| Compound | Symmetry | Functional | Average volume per atom [Å3/atom] |
|---|---|---|---|
| Sc4BiSe3 | No. 129 | rev-vdW-DF2 | 21.8 |
| Pd5Ni4 | No. 71 | r²SCAN | 13.3 |